According to r2SCAN meta-GGA, Ti impurity at the coincidence-matched Ru(0001)/Ta(110) (bcc) heterointerface (area per solute 0.76 nm², surface cell ratio 6:5, relative rotation 19.5°, residual Ta strain 0.2% / -1.8%) (remark: this method missed its lab check; an idealized interface, with no sites tried inside the Ta; the conductor would break within itself first) has a Rice-Wang ΔW_sep per solute, solute retained on the cleaved Ru surface (< 0 embrittling) of -0.24 eV and a change in work of separation per area for cleavage that leaves the solute on ruthenium of -0.05 J/m^2. According to DFT-LDA, rutile-type TiO₂ with 1 substitutional Mg on the Ti sublattice and 1 vacancy on the O sublattice per 8-formula-unit cell (most stable structure found, P1 symmetry, monodomain (110) film epitaxially constrained to IrO₂, axes referred to ideal rutile with a ≤ b, evaluated at fixed strain and 0 K) (remark: the same calculation in r2SCAN+rVV10 missed its lab check; functionals disagree on whether it's polar; for one orientation of the dopants; the cell is polar, so this may be a frozen ferroelectric's response; undoped rutile TiO2 comes out much too soft) has a large-signal εr (E ⊥ film plane, ±1 MV/cm) of 61.8, an induced polarization along the film normal at E = 1 MV/cm (stiffer bias polarity) of 5.30 μC/cm² and a stored energy density at an out-of-plane field of 1 MV/cm in the stiffer direction of 2.61 J/cm³.